Computed values

- Pb4Zr2Sb2O13 (Imm2), ε_[100] = -3.6%, uniaxial: PBE0@PBE computed lowest direct bandgap 4.089 eV
- nickel monosilicide (NiSi) (P6_3/mmc), wurtzite-type initial configuration: TPSS (remark: doubtful: it includes the strain energy of another functional's geometry) ΔE (vs. P213 phase) 518.6 meV per atom
- ordered HgS0.25Se0.75 (Cm): LDA minimum optical phonon frequency ω_min at the Γ point (imaginary modes negative) 19.09 cm^-1
- intermetallic MnZn3 (P4/mmm), +0.8% biaxial strain parallel to (001): GGA-PBE lattice parameter along the a axis 3.909 Å, cell length c 3.632 Å, density ρ 7.511 g/cc, average nearest-neighbour interatomic distance 2.668 Å, minimum distance from Zn to its nearest neighbors 2.668 Å, maximum first-shell bond length around zinc 2.764 Å
- LAO (LaAlO3) (R3m): r²SCAN formation energy from the elements -3.32 eV atom⁻¹; vs expt.: LaAlO3 (R-3c): formation enthalpy -3.7185 eV/atom (298 K)
- CsTi2CP (P4mm): PET-MAD-S 1.6 (machine-learned potential) minimum optical phonon frequency ω_min at the Γ point (imaginary modes negative) 62.90 cm^-1
- CoPd (P-6m2), -2.4% uniaxial strain along [11-20]: GGA-PBEsol lattice parameter along the a axis 2.655 Å, cell length c 4.209 Å, density ρ 10.87 g/cc, average nearest-neighbour interatomic distance 2.589 Å, minimum distance from Pd to its nearest neighbors 2.589 Å, maximum first-shell bond length around palladium 2.655 Å
- Ti4Nb2C3N3 (Pm): MS2 computed energy band gap 0.00 eV
- FeCr2S2Se2 (C2/m), +0.8% biaxial strain parallel to (001): GGA-PBE mean atomic volume 17.6 A^3/atom
- vanadium (V) (Im-3m): MACE-MPA-0 (machine-learned potential) bulk modulus K 185 GPa; vs expt.: bulk modulus 161.9 GPa (bcc)
- intermetallic Mn2AuAl (Pmmm), -1.5% biaxial strain parallel to (001): LDA magnetic moment per atom 1.35 μ_B/atom
- GaTe, sheet: HSE computed lowest direct bandgap 2.386 eV